Formula	Symmetry	Method	Result	observed
lanthanum oxytelluride	#164	r²SCAN	crystallographic density D_x 6.42 g/cm^3; ΔE vs. competing phases 112 meV atom⁻¹; cohesive energy per atom 6.35 eV atom⁻¹	-
Bi3CaO7	#62	r²SCAN	crystallographic density D_x 7.60 g/cm^3; ΔE vs. competing phases 112 meV atom⁻¹; cohesive energy per atom 4.04 eV atom⁻¹; total density of states (TDOS) at E_F 0.26 per eV per atom	-
CaSb3O6	#148	r2SCAN+rVV10	crystallographic density D_x 5.48 g/cm^3; ΔE vs. competing phases 240 meV atom⁻¹; cohesive energy per atom 4.47 eV atom⁻¹; total density of states (TDOS) at E_F 0.39 per eV per atom	-
CuZn2AlTe4	I-42m	r²SCAN	crystallographic density D_x 5.43 g/cm^3; ΔE vs. competing phases 0 meV atom⁻¹; cohesive energy per atom 2.93 eV atom⁻¹	-
Sn4Ni3	#12	r²SCAN	crystallographic density D_x 8.68 g/cm^3; ΔE vs. competing phases 9 meV atom⁻¹; total density of states (TDOS) at E_F 0.39 per eV per atom	density 8.65 g/cm³ (298 K)
AgCuCdSnSe4	I-4	r²SCAN	crystallographic density D_x 5.69 g/cm^3; ΔE vs. competing phases 13 meV atom⁻¹; cohesive energy per atom 3.07 eV atom⁻¹	-
Zr3S	#86	r²SCAN	crystallographic density D_x 6.57 g/cm^3; ΔE vs. competing phases 37 meV atom⁻¹; cohesive energy per atom 5.90 eV atom⁻¹; total density of states (TDOS) at E_F 0.64 per eV per atom	-
CuHfSiAs	#129	rev-vdW-DF2	crystallographic density D_x 9.01 g/cm^3; ΔE vs. competing phases 2 meV atom⁻¹; total density of states (TDOS) at E_F 0.17 per eV per atom	-
Y3Co4	Immm	r²SCAN	crystallographic density D_x 6.16 g/cm^3; ΔE vs. competing phases 22 meV atom⁻¹; cohesive energy per atom 4.57 eV atom⁻¹; total density of states (TDOS) at E_F 0.23 per eV per atom	-
GaNb4GeC2	#187	r²SCAN	crystallographic density D_x 7.75 g/cm^3; ΔE vs. competing phases 16 meV atom⁻¹; cohesive energy per atom 6.55 eV atom⁻¹; total density of states (TDOS) at E_F 0.34 per eV per atom	-
caesium hexafluoroplatinate(IV)	#164	r2SCAN+rVV10	crystallographic density D_x 5.91 g/cm^3; ΔE vs. competing phases -74 meV atom⁻¹; cohesive energy per atom 3.89 eV atom⁻¹	-
KNa2ErI6	C2	r2SCAN+rVV10	crystallographic density D_x 4.28 g/cm^3; ΔE vs. competing phases 25 meV atom⁻¹	-